{"formula": "InGa4As2Sb3", "sg": "#160", "case": "P_Sb center (site 3 of 3), 1 in 9", "xc": "r2SCAN+SOC", "remark": "doubtful: it includes the strain energy of another functional's geometry", "substitutional energy [eV]": -0.30}
{"formula": "SrScPt2In", "sg": "#119", "case": "Cd_In center, 1 in 5", "xc": "MACE-MPA-0 (machine-learned potential)", "substitutional energy [eV]": 0.34}
{"formula": "AlPO4", "sg": "Cmcm", "case": "Ge substituting for P, 1 in 8", "xc": "optB88-vdW", "remark": "doubtful: it includes the strain energy of another functional's geometry", "substitutional energy [eV]": 4.43}
{"formula": "Zr4Ti3N7", "sg": "#2", "case": "Fe_Ti center (site 2 of 2), 1 in 6", "xc": "PBEsol", "substitutional energy [eV]": 3.94}